non-crystalline SiO₂ with 4.1 surface OH groups per square nanometer, reaction [C2H3O2]* + HfCp2Me2 → Me* + [C2H3O2]Hf(C5H5)2Me (HfCp2Me2 = bis(cyclopentadienyl)dimethylhafnium) at a full inhibitor layer of acetic acid (bound by AcOH + OH* → C2H3O2* + H2O; 3.4 per nm²), less one molecule per cell,, lateral cell area 1.45 nm², under 10 Pa of gas
functional: transition-state theory on rev-vdW-DF2//r2SCAN+rVV10
remark: not checked against measurements; from a constrained structure, not a true saddle; one patch of a glass that a learned potential made; the slab has a lower form; the true top may be higher; with estimated vibrations
log10 of the rate constant of the reaction from the adsorbed state in s⁻¹ (250 °C): -4.6